With PBEsol, we obtain for K$_{2}$O$_{6}$IBr (No. 160) (remark: doubtful: the cell and its end members may not have kept one structure) a mixing energy relative to KO$_{3}$Br and KO$_{3}$I in the R3m structure of 12.84 meV/atom.